Simulation summary

- Np₂SrRb₃O₉ in P3m1, No. 156: r2SCAN+U Rb 4p electron count per atom (filled states) 5.9, Rb 4p-band center vs. VBM (occupied states) -8.92 eV, Np 6d electron count per atom (filled states) 1.7, Np 6d-band center vs. VBM (occupied states) -2.91 eV, Np 5f electron count per atom (filled states) 3.5, Np 5f-band center vs. VBM (occupied states) -1.62 eV
- Cr₂MnSe₄ in C2/m, No. 12: DFT (r2SCAN) Mn 3d electron count per atom (filled states) 5.3, Mn 3d-band center vs. VBM (occupied states) -3.27 eV, Cr 3d electron count per atom (filled states) 4.7, Cr 3d-band center vs. VBM (occupied states) -2.34 eV, Se 4p electron count per atom (filled states) 4.7, Se 4p-band center vs. VBM (occupied states) -3.14 eV